Computed values

Q: What does DFT (PBEsol) give for Tl₃TeO₃F₃ (space group R3, No. 146)?
A: The median energy of optical excitations is 6.276 eV.

Q: What does r2SCAN meta-GGA give for FeCo₃Ni₃ (space group R3m, No. 160) (remark: doubtful: it includes the strain energy of another functional's geometry)?
A: The enthalpy of formation is 0.02 eV/atom.

Task: estimate the r2SCAN meta-GGA result for B19 TiAu (space group Pmma) (+0.75% uniaxial strain along [010]).
Answer: net magnetization 0.58 μB/atom

Task: estimate the DFT (PBEsol) result for Hf5Os4Co (space group P4/mmm) (+3% biaxial strain in the (001) plane).
Answer: length of lattice vector a 3.314 angstrom, c lattice constant 15.61 angstrom, D_calc 16.59 g/cc, mean nearest-neighbour (NN) spacing 2.808 angstrom, smallest first-neighbour distance of cobalt 2.777 angstrom and d_max from Co to its first coordination shell 2.777 angstrom

Task: estimate the r2SCAN meta-GGA result for TiMo (space group C2/m).
Answer: DOS within ~0.2 eV of EF 1.210 states/eV per atom, VRH shear modulus G 43.15 GPa, VRH Young's modulus 119.6 GPa, Poisson's ratio (Hill) 0.386, longitudinal wave speed cL in a polycrystal 5.574 km/s and transverse wave speed cT in a polycrystalline solid 2.400 km/s

Q: What does r2SCAN meta-GGA give for ordered In₀.₅Ga₀.₅P₀.₇₅As₀.₂₅ (space group R3m, No. 160)?
A: The average volume per atom is 23.6 Å3/atom.

Q: What does PET-OMAD-S (machine-learned potential) give for BaRhIrSn2 (space group I-4m2) (-1.2% biaxial strain in the (100) plane)?
A: The strain energy is 2.516 meV per atom and the direction-averaged in-plane stress σip (positive for tension) is -1.482 GPa.

Q: What does DFT-LDA give for Al₂SbBi (space group P-4m2, No. 115) (lattice fixed to that of Ga₂SbBi)?
A: The bulk modulus K is 54 GPa.